formula  space group  case  functional  remark  result
H<sub>2</sub>Cu<sub>3</sub>O<sub>2</sub>F<sub>4</sub>  P2<sub>1</sub>/c  neutral V<sub>Cu</sub> (site 2 of 2), supercell size: 44 atoms  r²SCAN  not the ground state  net spin moment of the cell 11 μB; largest spin moment on one atom 1.094 μB
Hf<sub>6</sub>Zr<sub>2</sub>Mn  P-62m  -  GGA-PBEsol  -  density of states within about 0.4 eV of the Fermi level 1.138 states/eV per atom
Rb<sub>2</sub>As<sub>3</sub>  Fmmm  neutral Cu<sub>i</sub>, supercell size: 30 atoms, chemical potential limit: Rb-rich  r²SCAN  -  defect formation energy 1.50 eV
Hf<sub>2</sub>Zr<sub>2</sub>N<sub>3</sub>  P-1  S<sub>N</sub> (next to 2 Hf and 4 Zr), 1 in every 12 substituted  GGA-PBEsol  -  density of states within about 0.4 eV of the Fermi level 0.384 states/eV per atom
TiW<sub>2</sub>Mn  P4/nmm  -  r²SCAN  -  density of states within about 0.4 eV of the Fermi level 0.556 states/eV per atom
Hf<sub>2</sub>Ti<sub>4</sub>In<sub>3</sub> (100)  C2/m  film thickness 6.9 Å  GGA-PBEsol  -  work function 3.88 eV
Nb4WMo5  P4/mmm  (110) surface, 4.5 Å film  DFT-LDA  doubtful: it includes the strain energy of another functional's geometry  surface energy 3.14 J/m²
MnCo2Al  Fm-3m  Cd substituting for Al, 1 in 8  GGA-PBEsol  -  density of states within about 0.4 eV of the Fermi level 0.819 states/eV per atom; spin polarisation near the Fermi level 58.56 %; net spin moment of the cell 31.46 μB; largest spin moment on one atom 2.674 μB
LaCN<sub>2</sub>F (110)  P2<sub>1</sub>/m  film thickness 12.6 Å  HISS  -  calculated band gap 4.70 eV
PbSnSeTe  Pmm2  -  rev-vdW-DF2  -  calculated gap between filled and empty levels 0.101 eV
Tl<sub>4</sub>ZrS<sub>4</sub>  C2/m  P<sub>S</sub> (2-fold site), 1 in every 12 substituted  rVV10  -  substitution energy 2.43 eV
Nb<sub>3</sub>S  Pm-3n  -  r²SCAN  -  density 8.011 g/cm³; mean distance to the nearest neighbour 2.600 Å; lattice constant a 5.051 Å; mean distance from S to its 12 nearest neighbours 2.823 Å
Mg3Zn4S2Se5  R3m  neutral Zn vacancy (site 3 of 4), 42-atom cell  HSE12s  doubtful: the moment doesn't fit the electron count, so bands are partly filled on this k-mesh  calculated widest gap near the Fermi level 2.240 eV; calculated gap between filled and empty levels 0.000 eV; net spin moment of the cell 1 μB; largest spin moment on one atom 0.427 μB
Sc4NiCu3  P4/mmm  neutral Ni vacancy, 32-atom cell, from the pure elements  r²SCAN  -  defect formation energy 1.40 eV
NaLa2TlTe4  P2/m  Co substituting for Tl, 1 in 4  r2SCAN50  -  calculated widest gap near the Fermi level 3.668 eV; calculated gap between filled and empty levels 3.668 eV; net spin moment of the cell 2 μB; largest spin moment on one atom 1.966 μB
Fe<sub>5</sub>Co<sub>3</sub>NiPd  Cm  -  EAM (force field)  -  shear modulus (Hill average) 61.44 GPa; Young's modulus (Hill average) 165.1 GPa; highest zone-centre vibration of the computed cell 301.6 cm⁻¹; Poisson's ratio (Hill average) 0.343; longitudinal speed of sound in a polycrystal 5.416 km/s; transverse speed of sound in a polycrystal 2.646 km/s
ZrWMoS<sub>6</sub>  -  neutral V<sub>S</sub> (next to 2 Mo and 1 W) in a sheet, supercell size: 27 atoms  HISS  -  calculated gap between filled and empty levels 0.567 eV
Ni2CuAl  I4/mmm  (100) surface, 9.3 Å film  MACE-MPA-0 (machine-learned potential)  -  surface energy 1.93 J/m²
CrAl<sub>3</sub>  -  (0001)-oriented slab, thickness ~9 Å, Ga replacing the outermost Al atoms  r²SCAN  -  net moment 0.79 μB per atom
Ta2Cr3Mn  Cmmm  -  PET-OMat-S (machine-learned potential)  -  shear modulus (Hill average) 86.15 GPa; Young's modulus (Hill average) 212.2 GPa; highest zone-centre vibration of the computed cell 290.3 cm⁻¹; energy of mixing from Cr5Mn and Ta5Mn in the Cmmm structure 40.26 meV/atom; Poisson's ratio (Hill average) 0.232; longitudinal speed of sound in a polycrystal 4.676 km/s
Ta<sub>2</sub>NbW<sub>3</sub>Mo<sub>6</sub> (001)  Immm  film thickness 6.7 Å  GGA-PBEsol  -  work function 4.80 eV
ZrFeSb (11-20)  P6<sub>3</sub>mc  film thickness 4.3 Å  GGA-PBEsol  -  density of states within about 0.2 eV of the Fermi level 1.198 states/eV per atom; spin polarisation near the Fermi level -54.71 %; largest spin moment on one atom 2.041 μB
MgCd<sub>3</sub>S<sub>3</sub>Se  P1  Bi<sub>Cd</sub> (next to 3 S and 1 Se), 1 in every 12 substituted  MS1  doubtful: it includes the strain energy of another functional's geometry  substitution energy 2.40 eV
Ba<sub>2</sub>MgF<sub>6</sub>  -  (100)-oriented slab, ~8 Å thick, indexed on the ordered crystal's axes  GGA-PBEsol  -  ionization potential 7.28 eV